Calculated properties

ScFe2Sn [#139] was studied in r²SCAN, where its density ρ equals 7.12 g/cm3, its cohesive energy of the solid equals 4.19 eV/atom and its total DOS at the Fermi energy equals 0.90 per eV per atom. Within r2SCAN+rVV10, the (0001) face of tungstenite (WS2) [#194] is found to have a surface formation energy of 0.2 J/m². Within r²SCAN, Ba3YN3 [C2/m] is found to have a magnetization M of 0.0 μB per atom. Within r²SCAN, Gd3Nb4O3 [#139] is found to have a ΔEf of -1.5 eV/atom. YMnZr2N4 [#160] was studied in r²SCAN, where its density ρ equals 6.18 g/cm3, its energy above the convex hull of competing phases equals 48 meV atom⁻¹, its cohesive energy of the solid equals 6.35 eV/atom and its total DOS at the Fermi energy equals 0.15 per eV per atom. Within r²SCAN, Sc7Nb2B6O6 [#164] is found to have a mean atomic volume of 10 Å^3/atom. SnMo2O7 [C2/c] was studied in r2SCAN+rVV10, where its ΔEf equals -2.0 eV/atom. Within r2SCAN+rVV10, CuCo2Se3 [Cmcm] is found to have a mean atomic volume of 18 Å^3/atom. tetragonal CuRh2O4 was studied in HSE06, where its ΔEf equals -0.8 eV/atom. CoWBO6 [P212121] was studied in r2SCAN+U, where its ΔEf equals -2.0 eV/atom. ScTa3 [P4/nmm] was studied in r²SCAN, where its density ρ equals 12.37 g/cm3, its energy above the convex hull of competing phases equals 103 meV atom⁻¹, its cohesive energy of the solid equals 6.88 eV/atom and its total DOS at the Fermi energy equals 1.37 per eV per atom. Within r2SCAN+DMFT at 600 K with a fixed double counting, paramagnetic, Hf6CrMn3Ga2N2 [Imma] is found to have a paramagnetic DMFT band gap of 0.0 eV, an instantaneous local moment from dynamical mean-field theory of 2.38 μB and a DMFT local moment m_loc on long timescales of 1.16 μB.